DFT results

compound, symmetry, functional, electron DOS effective mass [m_0], 300 K effective density of conduction-band states N_C [cm⁻³], energy separation to the next conduction band [eV], m_h* [m_0], hole DOS effective mass [m_0], N_v at 300 K [cm⁻³]
C2H5ClN4, P21/c, r2SCAN+rVV10, 6.8, 4.5e+20, 0.00, 20, 12, 1.1e+21
Sn3GeO5, P21, r2SCAN meta-GGA, 1.4, 4.2e+19, 0.18, 0.90, 0.89, 2.1e+19
Cs2KNbTe4, I-42m, r2SCAN+rVV10, 0.87, 2e+19, 0.07, 1.0, 1.7, 5.7e+19
triclinic C10H9Mo2N3O8, P-1, r2SCAN+rVV10, 6.7, 4.3e+20, 0.04, 10, 8.4, 6.1e+20
rhombohedral SrIn2As2O7, R32, r2SCAN meta-GGA, 1.1, 2.9e+19, 0.95, 4.1, 10, 8e+20
tetragonal CsKPbCl4, I4mm, r2SCAN+rVV10, 1.1, 2.8e+19, 0.00, 0.44, 1.3, 3.6e+19
monoclinic BaYBSe4, P2_1/m, r2SCAN+rVV10, 0.98, 2.4e+19, 0.72, 0.65, 1.0, 2.5e+19
beta-Ga2Se3, -, r2SCAN meta-GGA, 0.19, 2e+18, 0.51, 0.75, 1.4, 4.1e+19